## Tl3AsO4 [No. 173], at 300 kelvin
r2SCAN meta-GGA results
v_median of heat carriers along the axis of largest κ: 1.1 km s⁻¹
κ-weighted median phonon lifetime for transport along the most conductive direction: 11 ps

## ordered Ga0.75Al0.25N [No. 6], p-type transport
r2SCAN + SOC results
highest power factor normalised by the relaxation time at room temperature: 14 ×10¹⁰ W/(m K² s)
highest power factor normalised by the relaxation time at 600 K: 39 ×10¹⁰ W/(m K² s)
highest power factor normalised by the relaxation time at 900 K: 65 ×10¹⁰ W/(m K² s)

## SnFe2MgO6 [No. 146]
r2SCAN+U results
√⟨u_c²⟩ of Mg at 298 K: 0.074 angstrom
√⟨u_⊥c²⟩ of Mg at 298 K: 0.069 angstrom
√⟨u_c²⟩ of Fe at 298 K: 0.066 angstrom
√⟨u_⊥c²⟩ of Fe at 298 K: 0.062 angstrom
√⟨u_c²⟩ of Sn at 298 K: 0.059 angstrom
√⟨u_⊥c²⟩ of Sn at 298 K: 0.056 angstrom

## NbCu2AgSe4 [No. 111], at 300 kelvin
r2SCAN+rVV10 results
intragranular κ_lat along the a axis (grain size 100 nm): 2.2 W/mK
lattice thermal conductivity κ_L of an individual 100 nm crystallite along the b axis: 2.2 W/mK
lattice thermal conductivity along the c axis within a single 100 nm grain: 1.6 W/mK

## PdHf2 [No. 139]
r2SCAN meta-GGA results
electrical resistivity along the a axis at room temperature: 16 micro-ohm cm
resistivity ρ_c at room temperature: 19 micro-ohm cm

## spinel Sn3N4, at 300 kelvin
r2SCAN meta-GGA results
50% thermal conductivity accumulation frequency: 67 cm-1
90% thermal conductivity accumulation frequency: 161 cm-1

## rhombohedral BiBaO3 [No. 148], p-type transport
HSE06 + SOC results
highest power factor normalised by the relaxation time at room temperature: 38 ×10¹⁰ W/(m K² s)
highest power factor normalised by the relaxation time at 600 K: 64 ×10¹⁰ W/(m K² s)
highest power factor normalised by the relaxation time at 900 K: 84 ×10¹⁰ W/(m K² s)

## SrRhGe3 [I4mm]
r2SCAN meta-GGA results
Drude plasma energy: 4.2 eV
rms Fermi velocity √⟨v_F²⟩: 0.63 ×10⁶ m/s
total density of states at E_F (spin up + spin down): 0.34 per eV per atom
electron–phonon mass-enhancement parameter λ: 0.45
electron-phonon coupling parameter for transport: 0.43
phonon energy at 50% of the integrated transport EPC strength λ_tr: 14 meV